formula	symmetry	method	result	experiment
sodium digermanate	P2_1/c	HSEsol	computed bandgap 4.99 eV	-
x-dicalcium silicate	-	DFT (r2SCAN)	shear modulus 27 GPa; Young's modulus of elasticity 73 GPa	Ca2SiO4 (phase not stated): Young's modulus = 140 GPa
Tl2SiF6	P63mc	DFT (r2SCAN)	theoretical density 6.39 g cm⁻³; energy relative to competing phases -51 meV per atom; energy of cohesion 4.44 eV/atom	Tl2SiF6 (Fm-3m): density = 5.72 g/cm³
Na18LiMg17RhBi17	Pm	r2SCAN+rVV10	compression modulus 27 GPa	-
Pb2Sc5Zr2N6	P63/mmc	r2SCAN+rVV10	formation energy -1.78 eV/atom	-
Co3Si (0001)	P6_3/mmc	DFT (r2SCAN)	surface energy per unit area 1.72 J/m^2	-
double perovskite Ca2FeTaO6	-	r2SCAN+U	largest atom-resolved magnetic moment 4.03 Bohr magnetons; magnetization 0.00 T; energy of the lowest non-ferromagnetic order relative to the ferromagnetic state -19 meV per magnetic atom	-
La2HfO5	Pnma	DFT (r2SCAN)	computed bandgap 4.37 eV	-